With HISS, we obtain for the Si_2Ge≡Ge• dangling bond with added F, near the SiO2/relaxed Si0.5Ge0.5(001) interface (0.5 Å into the Si0.5Ge0.5 from interface 2) (remark: one site in one model; one charge is only metastable; a lower structure may be missing; the same calculation in HSE06 missed its lab check) a transition level above valence band of Si0.5Ge0.5 (+2/0) of -1.32 eV.